First-principles data

pre-reaction complex of the gas-phase ligand exchange TaH₂(CH₃)Cl₂ + BH₃ → TaH₃Cl₂ + BH₂CH₃, singlet by ωB97X-D3(BJ) -> B-C distance (bond that the reaction forms) 3.20 Å, B-C Mayer bond order (bond that the reaction forms) 0.00
reactant complex of the gas-phase ligand exchange PtH(CH3)2Cp + BH3 → PtH2(CH3)Cp + BH2CH3, singlet by ωB97X-D3(BJ) -> B-C distance (bond that the reaction forms) 3.16 Å, B-C Mayer bond order (bond that the reaction forms) 0.00